| Compound | System | Theory | Remark | Standard Gibbs energy change (ΔG°, 25 °C) [kJ mol⁻¹] |
|---|---|---|---|---|
| aqueous conversion of [Co(C2H3O2)(H2O)5]²⁺ (octahedral, singlet, ligand bound by 1 carboxyl O) to [Co(C2H3O2)(H2O)4]²⁺ (octahedral, singlet, ligand bound by 2 carboxyl O) | balanced by liquid water; ligand, in any protonation state: acetate | PBE0-D3(BJ)/SMD//B3LYP-D4 with no outer waters | not checked against measurements | 11.5 |